First-principles data

r2SCAN run on BaIr3Ge2 in P6/mmm finished: D(EF) with spin-orbit interaction = 0.30 per eV per atom
r2SCAN run on YCuSn in Pnma finished: EFG Vzz (Y) = -1.61 ×10²¹ V/m², EFG asymmetry parameter η at the Y site = 0.56, EFG Vzz (Cu) = 1.39 ×10²¹ V/m², EFG asymmetry parameter η at the Cu site = 0.20, Cu quadrupolar coupling constant CQ (absolute value) = 7.39 MHz, highest ν_NQR(Cu) = 3.72 MHz
r2SCAN run on LaRhIrSnP in P4/nmm finished: absorption cross section per unit volume of a small sphere in water from 400 to 700 nm = 14 μm²/μm³, absorption cross section per unit volume of a small sphere in water from 700 to 1350 nm = 5.3 μm²/μm³
r2SCAN shifted to the HSE06 gap run on Pa2N3H in C2/m finished: calculated absorption onset relative to the band gap = 0.34 eV, photon energy at which the direct absorption coefficient reaches 10 μm⁻¹ = 3.01 eV, optical absorption coefficient for vertical transitions at a wavelength of 589 nm = 0.00 per μm, maximum theoretical PV efficiency for a 0.5-micrometer-thick absorber (direct absorption only) = 6.9 %
r2SCAN run on ordered Ba1.5Sr0.5Si in Pmc21 finished: volume = 37 Å³/atom
r2SCAN+U run on Al2VO5 in Cmcm finished: hole effective mass along the c axis = 3.1 m_0, mh* along b = 3.9 m_0, hole mass along the a-axis = 4.3 m_0
r2SCAN run on KY(SeO4)2 in C2/m finished: electron effective mass m* = 0.66 m_0
r2SCAN+rVV10 run on N2S3O2 in C2/c finished: m* of holes at 14° from the a-axis = 1.0 m_0, mh* along b = 2.5 m_0, m* of holes at 14° from the normal to (001) = 2.8 m_0
r2SCAN run on Ti2NiZn in P4/mmm finished: free-carrier plasma energy without interband screening = 2.81 eV, minimum principal-axis bare plasma energy ħω_p,min = 1.42 eV, lowest plasmon frequency = 14.80 eV, solar absorptance αs (opaque) = 46 %, light transmittance τv of a 10 nm layer = 26 %, bandwidth of hyperbolic dispersion = 0.00 eV
r2SCAN run on SrIrAs2 in Cmcm finished: EFG Vzz (Sr) = -0.58 ×10²¹ V/m², EFG asymmetry parameter η at the Sr site = 0.76, Sr quadrupolar coupling constant CQ (absolute value) = 4.27 MHz, highest ν_NQR(Sr) = 0.678 MHz
r2SCAN run on Y5Au2Sn in I4/mcm finished: absorption cross section per unit volume of a small sphere in water from 400 to 700 nm = 24 μm²/μm³, absorption cross section per unit volume of a small sphere in water from 700 to 1350 nm = 6.6 μm²/μm³
r2SCAN run on CaScPt2Zn in I-4m2 finished: plasma frequency = 4.13 eV, RMS Fermi velocity = 5.70 ×10⁵ m/s, interconnect figure of merit ρλ = 17.7 ×10⁻¹⁶ Ω m², plasma frequency along the direction where it is lowest = 3.79 eV, largest intraband plasma frequency = 4.73 eV, resistivity × MFP along the best axis = 13.7 ×10⁻¹⁶ Ω m²
r2SCAN run on Li4AlRuO6 in C2 finished: volume = 9 Å³/atom
r2SCAN+rVV10 run on AcI3 in P63/m finished: hole effective mass in the ab plane = 2.4 m_0, hole effective mass along the c axis = 1.1 m_0
r2SCAN run on Y2CoAl4Ge2 in I4/mmm finished: first-neighbor distance r(Co–Al) = 2.42 Å, first-neighbor distance r(Al–Ge) = 2.80 Å, first-neighbor distance r(Y–Ge) = 2.94 Å
r2SCAN+U+rVV10 run on CsNiFe2Cl8 in C2/m finished: average QTAIM atomic volume of Cs = 38.0 Å^3, average QTAIM atomic volume of Ni = 10.1 Å^3, average QTAIM atomic volume of Fe = 12.2 Å^3, average QTAIM atomic volume of Cl = 30.1 Å^3